compound	system	method	remark	d(Mo–O) [Å]	shortest Mo-Mo bond distance [Å]	longest Mo–Mo bond length [Å]	Mo–O bond length to the adsorbate [Å]
(110) surface of molybdenum with a 2×1 superstructure of oxygen in threefold hollows at half-monolayer coverage	surface Mo atom (bonded to O and 10 Mo, and to O of the adsorbate; 1.1 Å below the adsorbate-free surface's top heavy atom) beside reacted dicobalt hexacarbonyl tert-butylacetylene (rearranged), coverage 0.55 × 10¹⁴ cm⁻²	r2SCAN+rVV10	other products may be lower	2.04	2.62	3.20	2.11